| Compound | Space group | Functional | Calculated band gap [eV] |
|---|---|---|---|
| BSO₄F | Cc, #9 | HSE06 | 8.9 |
| SrHfN₂ | P4/nmm, #129 | HSE06 | 2.6 |
| YTaN₃ | Pbam, #55 | HSE06 | 1.5 |
| K2AgH3 | Cmce | DD-RSH-CAM with spin-orbit coupling | 5.0 |